Simulation summary

Formula	Space group	Functional	Result
YAl3	P63/mmc	r2SCAN	number of electrons in occupied 4d states per Y atom 2.6; centroid of the occupied Y 4d PDOS (E<sub>F</sub> = 0) -2.39 eV; number of electrons in occupied 3p states per Al atom 2.0; centroid of the occupied Al 3p PDOS (E<sub>F</sub> = 0) -3.25 eV
triclinic C<sub>2</sub>H<sub>5</sub>N<sub>3</sub>NaO<sub>4</sub>PS	P-1	r2SCAN+rVV10	number of electrons in occupied 2p states per N atom 3.9; occupied N 2p band center relative to the valence band maximum -5.70 eV; number of electrons in occupied 1s states per H atom 0.4; occupied H 1s band center relative to the valence band maximum -7.86 eV; number of electrons in occupied 3p states per S atom 4.6; occupied S 3p band center relative to the valence band maximum -0.95 eV
tetragonal V<sub>5</sub>Ni<sub>4</sub>P<sub>4</sub>	I4/m	r2SCAN	V-3d N(E<sub>F</sub>) per eV per V atom 0.95; Ni-3d N(E<sub>F</sub>) per eV per Ni atom 0.52; P-3p N(E<sub>F</sub>) per eV per P atom 0.080
hexagonal Ti<sub>6</sub>FeTe<sub>2</sub>	P-62m	r2SCAN	ε<sub>1</sub> at 633 nm 2.2; optical dielectric constant (imaginary part, 633 nm) 23
rhombohedral FeNb<sub>3</sub>(PO<sub>4</sub>)<sub>6</sub>	R3	r2SCAN+U	electron band mass 37.00 m0
rhombohedral Sr<sub>3</sub>Ni<sub>2</sub>Al<sub>7</sub>	R-3m	r2SCAN	atomic volume 20 Å³ per atom
Th3P4-type Th<sub>3</sub>Sb<sub>4</sub>	-	r2SCAN+rVV10	shear modulus μ 46.7 GPa; Young's modulus 118 GPa; ν 0.27; volumetric mass density 9.39 g cm⁻³; bulk modulus −V(∂P/∂V) 84.7 GPa; universal anisotropy factor A<sub>U</sub> 0.05
monoclinic Sc<sub>3</sub>CuSe	C2/m	r2SCAN	Bader volume averaged over Sc sites 15.4 Å³; Bader volume averaged over Cu sites 24.6 Å³; Bader volume averaged over Se sites 28.2 Å³
orthorhombic KH<sub>2</sub>SeI	Pmma	r2SCAN+rVV10	calculated band gap E<sub>g</sub> 4.1 eV
trigonal YScRuO<sub>6</sub>	P-31c	r2SCAN	net spin moment 0.2 μB per atom
tetragonal V<sub>2</sub>ZnGa	P4/mmm	r2SCAN	V<sub>zz</sub>(V) -0.90 ×10²¹ V/m²; quadrupole asymmetry parameter for vanadium 0.86; V NQCC (absolute value) 1.13 MHz; highest-frequency V NQR line 0.222 MHz; V<sub>zz</sub>(Zn) -6.21 ×10²¹ V/m²; quadrupole asymmetry parameter for zinc 0.00
tetragonal Cs<sub>2</sub>RuBr<sub>5</sub>Cl	I4mm	r2SCAN+rVV10	number of electrons in occupied 5p states per Cs atom 6.0; occupied Cs 5p band center relative to the valence band maximum -7.17 eV; number of electrons in occupied 4d states per Ru atom 6.4; occupied Ru 4d band center relative to the valence band maximum -3.28 eV; number of electrons in occupied 4p states per Br atom 5.4; occupied Br 4p band center relative to the valence band maximum -2.20 eV